Simulation summary

Q: What does r2SCAN meta-GGA give for Vac_Cl⁰ (site 1 of 2) in PdRb2Cl3I (Amm2) (28-atom cell, from the pure elements)?
A: The formation energy E_f is 2.58 eV.

Task: estimate the r2SCAN meta-GGA result for Ga5AlAg12 (P-62m).
Answer: density of states N(E) averaged over approximately E_F ± 0.4 eV 0.300 states/eV per atom and mixing enthalpy with respect to P-62m Ag2Al and P-62m Ag2Ga -0.265 meV atom⁻¹

Task: estimate the DFT-LDA result for Ge_Ti in cubic dititanium carbide (1 in 32).
Answer: density of states N(E) averaged over approximately E_F ± 0.4 eV 0.559 states/eV per atom

Q: What does HSE12s give for the RhSc3(010) surface (Pnma) (12.6 Å film)?
A: The WF is 3.01 eV.